DFT results

r²SCAN run on amorphous In-Ga-Zn-O (In:Ga:Zn = 2:2:1), In atom (bonded to 6 O; 2.92 Å from the defect) at interstitial H (charge -1; as H on metal; nearest metals In at 1.8 Å, Ga at 2.7 Å, In at 2.9 Å, Ga at 3.3 Å and Ga at 3.7 Å) (remark: not checked against measurements; a learned potential made the glass; usually not the lowest form at this charge; includes a lasting rearrangement of the glass; without the cell's charged background, about 0.2 eV higher per unit of positive charge; with the core hole its sign may differ) finished: initial-state chemical shift of the In 1s binding energy from its mean in the defect-free film = 0.17 eV, initial-state In 1s core-level shift (CLS) from the same atom's binding energy in the pristine structure = 0.06 eV
r²SCAN run on amorphous In-Ga-Zn-O (In:Ga:Zn = 4:1:1), In atom (bonded to 5 O; to 6 O without the defect; 1.94 Å from the defect) at an O vacancy (charge 0; the missing O was bonded to 3 In and 1 Zn; nearest metals In at 1.9 Å, In at 2.0 Å, In at 2.4 Å, Zn at 2.7 Å and Ga at 3.6 Å) (remark: not checked against measurements; a learned potential made the glass; it may ionize in a larger cell; with the core hole its sign may differ) finished: initial-state chemical shift of the In 1s binding energy from its mean in the defect-free film = -0.11 eV, initial-state In 1s core-level shift (CLS) from the same atom's binding energy in the pristine structure = 0.55 eV
r²SCAN run on amorphous InZnO_x (In/Zn = 1/3), In atom (bonded to 5 O; 2.71 Å from the defect) at interstitial H (charge +1; as a hydroxyl; nearest metals Zn at 2.3 Å, In at 2.7 Å, Zn at 2.7 Å, Zn at 2.8 Å and In at 2.8 Å) (remark: not checked against measurements; a learned potential made the glass; without the cell's charged background, about 0.2 eV higher per unit of positive charge; with the core hole its sign may differ) finished: initial-state chemical shift of the In 1s binding energy from its mean in the defect-free film = 0.28 eV, initial-state In 1s core-level shift (CLS) from the same atom's binding energy in the pristine structure = 0.14 eV
r²SCAN run on amorphous InGaZnO4 (cooled at 270 K/ps), In atom (bonded to 5 O; to 6 O without the defect; 2.64 Å from the defect) at interstitial H (charge -1; as H on metal; nearest metals Ga at 1.5 Å, Zn at 2.5 Å, In at 2.6 Å, Zn at 2.9 Å and In at 3.3 Å) (remark: not checked against measurements; a learned potential made the glass; usually not the lowest form at this charge; without the cell's charged background, about 0.2 eV higher per unit of positive charge; with the core hole its sign may differ) finished: initial-state chemical shift of the In 1s binding energy from its mean in the defect-free film = 0.03 eV, initial-state In 1s core-level shift (CLS) from the same atom's binding energy in the pristine structure = 0.07 eV
r²SCAN run on amorphous In-Ga-Zn-O (In:Ga:Zn = 3:1:2), In atom (bonded to 5 O; 3.65 Å from the defect) at interstitial H (charge -1; as a hydroxyl; nearest metals Zn at 2.3 Å, Zn at 2.5 Å, In at 2.6 Å, In at 2.6 Å and In at 2.9 Å) (remark: not checked against measurements; a learned potential made the glass; it may ionize in a larger cell; metals trap two of the electrons, and in HSE06 such forms are almost never as stable as charge +1; without the cell's charged background, about 0.2 eV higher per unit of positive charge; with the core hole its sign may differ) finished: initial-state chemical shift of the In 1s binding energy from its mean in the defect-free film = 0.42 eV, initial-state In 1s core-level shift (CLS) from the same atom's binding energy in the pristine structure = 0.22 eV
r²SCAN run on amorphous In₂O₃, In atom (bonded to 6 O; 2.71 Å from the defect) at interstitial H (charge +1; as a hydroxyl; nearest metals In at 2.7 Å, In at 2.7 Å, In at 2.8 Å, In at 3.1 Å and In at 3.3 Å) (remark: not checked against measurements; a learned potential made the glass; includes a lasting rearrangement of the glass; without the cell's charged background, about 0.2 eV higher per unit of positive charge; with the core hole its sign may differ) finished: initial-state chemical shift of the In 1s binding energy from its mean in the defect-free film = 0.07 eV, initial-state In 1s core-level shift (CLS) from the same atom's binding energy in the pristine structure = 0.04 eV
r²SCAN run on amorphous In-Ga oxide (In:Ga = 1:2), In atom (with a share of the trapped electrons; neighbours O at 2.12, 2.17, 2.26 and 2.37 Å; nearest metal In at 2.77 Å; 2.68 Å from the defect) at interstitial H (charge -1; as a hydroxyl; nearest metals Ga at 2.3 Å, Ga at 2.5 Å, In at 2.7 Å, Ga at 2.9 Å and In at 3.1 Å) (remark: not checked against measurements; a learned potential made the glass; metals trap two of the electrons, and in HSE06 such forms are almost never as stable as charge +1; without the cell's charged background, about 0.2 eV higher per unit of positive charge; with the core hole its sign may differ) finished: initial-state chemical shift of the In 1s binding energy from its mean in the defect-free film = 0.39 eV, initial-state In 1s core-level shift (CLS) from the same atom's binding energy in the pristine structure = 0.45 eV
r²SCAN run on amorphous In-Ga-Zn-O (In:Ga:Zn = 5:1:6), In atom (neighbours O at 2.09, 2.10, 2.13, 2.19 and 2.20 Å; nearest metal In at 3.00 Å), no defects, quench #1 (remark: not checked against measurements; a learned potential made the glass) finished: initial-state chemical shift of the In 1s binding energy from its mean in the defect-free film = 0.17 eV
r²SCAN run on amorphous InZnO_x (In/Zn = 2/1), In atom (bonded to 6 O; 3.94 Å from the defect) at an O vacancy (charge +2; the missing O was bonded to 4 In; nearest metals In at 2.0 Å, In at 2.1 Å, In at 2.3 Å, In at 2.6 Å and In at 3.4 Å) (remark: not checked against measurements; a learned potential made the glass; without the cell's charged background, about 0.2 eV higher per unit of positive charge; with the core hole its sign may differ) finished: initial-state chemical shift of the In 1s binding energy from its mean in the defect-free film = 0.04 eV, initial-state In 1s core-level shift (CLS) from the same atom's binding energy in the pristine structure = 0.00 eV
r²SCAN run on amorphous In-Ga-Zn-O (In:Ga:Zn = 2:1:3), In atom (bonded to 6 O; 3.32 Å from the defect) at an O vacancy (charge 0; the missing O was bonded to 2 In and 1 Zn; nearest metals Zn at 1.7 Å, In at 1.9 Å, In at 2.1 Å, In at 3.3 Å and Zn at 3.5 Å) (remark: not checked against measurements; a learned potential made the glass; it may ionize in a larger cell; with the core hole its sign may differ) finished: initial-state chemical shift of the In 1s binding energy from its mean in the defect-free film = 0.05 eV, initial-state In 1s core-level shift (CLS) from the same atom's binding energy in the pristine structure = 0.03 eV
r²SCAN run on amorphous InGaO_x (In/Ga = 3/1), In atom (bonded to 6 O; 3.68 Å from the defect) at an O vacancy holding one H (charge +1; as H on metal; the missing O was bonded to 3 In; nearest metals In at 2.0 Å, In at 2.1 Å, In at 2.2 Å, In at 3.7 Å and In at 3.7 Å) (remark: not checked against measurements; a learned potential made the glass; without the cell's charged background, about 0.2 eV higher per unit of positive charge; with the core hole its sign may differ) finished: initial-state chemical shift of the In 1s binding energy from its mean in the defect-free film = 0.02 eV, initial-state In 1s core-level shift (CLS) from the same atom's binding energy in the pristine structure = 0.15 eV
r²SCAN run on amorphous In-Ga oxide (In:Ga = 1:1), In atom (bonded to 5 O; 3.30 Å from the defect) at interstitial H (charge -1; as H on metal; nearest metals Ga at 1.6 Å, In at 1.8 Å, Ga at 3.3 Å, In at 3.3 Å and In at 3.5 Å) (remark: not checked against measurements; a learned potential made the glass; usually not the lowest form at this charge; includes a lasting rearrangement of the glass; without the cell's charged background, about 0.2 eV higher per unit of positive charge; with the core hole its sign may differ) finished: initial-state chemical shift of the In 1s binding energy from its mean in the defect-free film = 0.09 eV, initial-state In 1s core-level shift (CLS) from the same atom's binding energy in the pristine structure = 0.04 eV